Pb3C2Ge (P3m1), +4.5% uniaxial strain along [0001] by PBEsol => average lateral strain -1.545 %